First-principles data

According to r2SCAN, a Nb substitutional on Hf (site 1 of 2) in ZnHf4C2Sb (P-6m2, #187) (1 of 16 replaced) has a substitution energy E_sub of 0.66 eV. At the MACE-MPA-0 (machine-learned potential) level, a Ti substitutional on Ru in NaCl-type RuH (1 of 16 replaced) shows a substitution energy E_sub of -2.25 eV. According to HSE06, an I substitutional on Se (next to 3 Cd and 1 Zn) in ordered Cd0.75Zn0.25Se0.5Te0.5 (Pm, #6) (1 of 8 replaced) (remark: doubtful: it includes the strain energy of another functional's geometry) has a substitution energy E_sub of 1.56 eV. At the r2SCAN+SOC level, Au substituting for Rh (next to 12 Nb and 2 Rh) in Nb13Rh3 (Amm2) (1 in 6) (remark: doubtful: it includes the strain energy of another functional's geometry) shows a substitution energy E_sub of 0.65 eV. According to BEEF-vdW, a Ru substitutional on Co in AgCo (R-3m, #166) (1 of 16 replaced) (remark: doubtful: it includes the strain energy of another functional's geometry) has a substitution energy E_sub of 0.15 eV. According to r2SCAN, Ga substituting for Cd in CdHgZn2S4 (Pm) (1 in 4) has a substitution energy E_sub of 0.85 eV. At the SevenNet-l3i5 (machine-learned potential) level, Y substituting for Sc in Mg2ScBiO6 (R3) (1 in 7) shows a substitution energy E_sub of 0.17 eV. According to HSE06, an In substitutional on Zn (next to 3 Hf, 8 Ni and 3 Zn) in Zn2Ni3Hf (P-3m1, #164) (1 of 12 replaced) (remark: doubtful) has a substitution energy E_sub of 0.16 eV.